{"compound": "tetragonal Al₂Pd₂Sr", "space_group": "#129", "method": "DFT (r2SCAN)", "400–700 nm absorption cross section per volume of a sphere in water in the small-particle limit [μm²/μm³]": 37, "700–1350 nm absorption cross section per volume of a sphere in water in the small-particle limit [μm²/μm³]": 3.6}
{"compound": "cubic Bi₃SnY₄", "space_group": "#221", "method": "r²SCAN+rVV10", "400–700 nm absorption cross section per volume of a sphere in water in the small-particle limit [μm²/μm³]": 13, "700–1350 nm absorption cross section per volume of a sphere in water in the small-particle limit [μm²/μm³]": 9.1}
{"compound": "SrCu2P2", "space_group": "I4/mmm", "method": "DFT (r2SCAN)", "400–700 nm absorption cross section per volume of a sphere in water in the small-particle limit [μm²/μm³]": 11, "700–1350 nm absorption cross section per volume of a sphere in water in the small-particle limit [μm²/μm³]": 3.2}
{"compound": "monoclinic Ca₂N₅W₂", "space_group": "#12", "method": "DFT (r2SCAN)", "400–700 nm absorption cross section per volume of a sphere in water in the small-particle limit [μm²/μm³]": 6.2, "700–1350 nm absorption cross section per volume of a sphere in water in the small-particle limit [μm²/μm³]": 2.6}
{"compound": "hexagonal GeHoLi", "space_group": "#189", "method": "DFT (r2SCAN)", "400–700 nm absorption cross section per volume of a sphere in water in the small-particle limit [μm²/μm³]": 12, "700–1350 nm absorption cross section per volume of a sphere in water in the small-particle limit [μm²/μm³]": 3.1}
{"compound": "YPd2Bi", "space_group": "Fm-3m", "method": "DFT (r2SCAN)", "400–700 nm absorption cross section per volume of a sphere in water in the small-particle limit [μm²/μm³]": 21, "700–1350 nm absorption cross section per volume of a sphere in water in the small-particle limit [μm²/μm³]": 4.0}
{"compound": "MgAg4Sb2", "space_group": "R-3m", "method": "DFT (r2SCAN)", "400–700 nm absorption cross section per volume of a sphere in water in the small-particle limit [μm²/μm³]": 9.9, "700–1350 nm absorption cross section per volume of a sphere in water in the small-particle limit [μm²/μm³]": 3.1}
{"compound": "orthorhombic GaMgNiRu", "space_group": "#47", "method": "DFT (r2SCAN)", "400–700 nm absorption cross section per volume of a sphere in water in the small-particle limit [μm²/μm³]": 20, "700–1350 nm absorption cross section per volume of a sphere in water in the small-particle limit [μm²/μm³]": 6.0}
{"compound": "trigonal AgAuGe₂La₂", "space_group": "#156", "method": "DFT (r2SCAN)", "400–700 nm absorption cross section per volume of a sphere in water in the small-particle limit [μm²/μm³]": 16, "700–1350 nm absorption cross section per volume of a sphere in water in the small-particle limit [μm²/μm³]": 2.6}
{"compound": "tetragonal Ni₆PdRh", "space_group": "#123", "method": "DFT (r2SCAN)", "400–700 nm absorption cross section per volume of a sphere in water in the small-particle limit [μm²/μm³]": 13, "700–1350 nm absorption cross section per volume of a sphere in water in the small-particle limit [μm²/μm³]": 3.2}
{"compound": "CuAuGe", "space_group": "P4/nmm", "method": "DFT (r2SCAN)", "400–700 nm absorption cross section per volume of a sphere in water in the small-particle limit [μm²/μm³]": 12, "700–1350 nm absorption cross section per volume of a sphere in water in the small-particle limit [μm²/μm³]": 3.3}
{"compound": "cubic CrFeV₂", "space_group": "#225", "method": "DFT (r2SCAN)", "400–700 nm absorption cross section per volume of a sphere in water in the small-particle limit [μm²/μm³]": 11, "700–1350 nm absorption cross section per volume of a sphere in water in the small-particle limit [μm²/μm³]": 4.5}
{"compound": "tetragonal Al₅Sc₂Zr", "space_group": "#139", "method": "DFT (r2SCAN)", "400–700 nm absorption cross section per volume of a sphere in water in the small-particle limit [μm²/μm³]": 13, "700–1350 nm absorption cross section per volume of a sphere in water in the small-particle limit [μm²/μm³]": 4.0}
{"compound": "cubic CoRhSnTi", "space_group": "#216", "method": "DFT (r2SCAN)", "400–700 nm absorption cross section per volume of a sphere in water in the small-particle limit [μm²/μm³]": 7.2, "700–1350 nm absorption cross section per volume of a sphere in water in the small-particle limit [μm²/μm³]": 2.5}
{"compound": "orthorhombic Al₄CaPt₂", "space_group": "#62", "method": "DFT (r2SCAN)", "400–700 nm absorption cross section per volume of a sphere in water in the small-particle limit [μm²/μm³]": 28, "700–1350 nm absorption cross section per volume of a sphere in water in the small-particle limit [μm²/μm³]": 3.3}
{"compound": "monoclinic GaMg₄Sn", "space_group": "#12", "method": "DFT (r2SCAN)", "400–700 nm absorption cross section per volume of a sphere in water in the small-particle limit [μm²/μm³]": 6.4, "700–1350 nm absorption cross section per volume of a sphere in water in the small-particle limit [μm²/μm³]": 2.9}
{"compound": "cubic AgPd₂Sn", "space_group": "#225", "method": "DFT (r2SCAN)", "400–700 nm absorption cross section per volume of a sphere in water in the small-particle limit [μm²/μm³]": 35, "700–1350 nm absorption cross section per volume of a sphere in water in the small-particle limit [μm²/μm³]": 2.4}
{"compound": "monoclinic GePt₃Si₂", "space_group": "#11", "method": "DFT (r2SCAN)", "400–700 nm absorption cross section per volume of a sphere in water in the small-particle limit [μm²/μm³]": 13, "700–1350 nm absorption cross section per volume of a sphere in water in the small-particle limit [μm²/μm³]": 5.8}
{"compound": "tetragonal In₄Pd₅Zr", "space_group": "#123", "method": "DFT (r2SCAN)", "400–700 nm absorption cross section per volume of a sphere in water in the small-particle limit [μm²/μm³]": 23, "700–1350 nm absorption cross section per volume of a sphere in water in the small-particle limit [μm²/μm³]": 5.4}
{"compound": "trigonal Ag₂Al₄Zn₃", "space_group": "#156", "method": "DFT (r2SCAN)", "400–700 nm absorption cross section per volume of a sphere in water in the small-particle limit [μm²/μm³]": 3.3, "700–1350 nm absorption cross section per volume of a sphere in water in the small-particle limit [μm²/μm³]": 0.90}
{"compound": "orthorhombic Mg₂Rh₂Ti", "space_group": "#65", "method": "DFT (r2SCAN)", "400–700 nm absorption cross section per volume of a sphere in water in the small-particle limit [μm²/μm³]": 16, "700–1350 nm absorption cross section per volume of a sphere in water in the small-particle limit [μm²/μm³]": 4.1}
{"compound": "orthorhombic AlMn₄V₃", "space_group": "#47", "method": "DFT (r2SCAN)", "400–700 nm absorption cross section per volume of a sphere in water in the small-particle limit [μm²/μm³]": 11, "700–1350 nm absorption cross section per volume of a sphere in water in the small-particle limit [μm²/μm³]": 5.0}
{"compound": "KLi4Ag3F12", "space_group": "Im-3", "method": "DFT (r2SCAN)", "400–700 nm absorption cross section per volume of a sphere in water in the small-particle limit [μm²/μm³]": 2.7, "700–1350 nm absorption cross section per volume of a sphere in water in the small-particle limit [μm²/μm³]": 0.22}
{"compound": "tetragonal CuHfScZr", "space_group": "#99", "method": "DFT (r2SCAN)", "400–700 nm absorption cross section per volume of a sphere in water in the small-particle limit [μm²/μm³]": 17, "700–1350 nm absorption cross section per volume of a sphere in water in the small-particle limit [μm²/μm³]": 5.1}
{"compound": "tetragonal Ru₃Sc₂Ta", "space_group": "#123", "method": "DFT (r2SCAN)", "400–700 nm absorption cross section per volume of a sphere in water in the small-particle limit [μm²/μm³]": 11, "700–1350 nm absorption cross section per volume of a sphere in water in the small-particle limit [μm²/μm³]": 5.4}
{"compound": "tetragonal BaSn₂Y", "space_group": "#123", "method": "DFT (r2SCAN)", "400–700 nm absorption cross section per volume of a sphere in water in the small-particle limit [μm²/μm³]": 17, "700–1350 nm absorption cross section per volume of a sphere in water in the small-particle limit [μm²/μm³]": 7.9}
{"compound": "LiSmSn2", "space_group": "Cmcm", "method": "DFT (r2SCAN)", "400–700 nm absorption cross section per volume of a sphere in water in the small-particle limit [μm²/μm³]": 14, "700–1350 nm absorption cross section per volume of a sphere in water in the small-particle limit [μm²/μm³]": 4.8}
{"compound": "cubic CdDyNi₄", "space_group": "#216", "method": "DFT (r2SCAN)", "400–700 nm absorption cross section per volume of a sphere in water in the small-particle limit [μm²/μm³]": 21, "700–1350 nm absorption cross section per volume of a sphere in water in the small-particle limit [μm²/μm³]": 3.9}
{"compound": "hexagonal Lu₅Pt₃", "space_group": "#193", "method": "DFT (r2SCAN)", "400–700 nm absorption cross section per volume of a sphere in water in the small-particle limit [μm²/μm³]": 21, "700–1350 nm absorption cross section per volume of a sphere in water in the small-particle limit [μm²/μm³]": 4.7}
{"compound": "La2RuCuZn", "space_group": "P21/m", "method": "DFT (r2SCAN)", "400–700 nm absorption cross section per volume of a sphere in water in the small-particle limit [μm²/μm³]": 15, "700–1350 nm absorption cross section per volume of a sphere in water in the small-particle limit [μm²/μm³]": 4.5}
{"compound": "Ba2AlSb2", "space_group": "Ibam", "method": "r²SCAN+rVV10", "400–700 nm absorption cross section per volume of a sphere in water in the small-particle limit [μm²/μm³]": 9.0, "700–1350 nm absorption cross section per volume of a sphere in water in the small-particle limit [μm²/μm³]": 7.0}
{"compound": "ScIrAu2", "space_group": "P4/mmm", "method": "DFT (r2SCAN)", "400–700 nm absorption cross section per volume of a sphere in water in the small-particle limit [μm²/μm³]": 8.9, "700–1350 nm absorption cross section per volume of a sphere in water in the small-particle limit [μm²/μm³]": 1.6}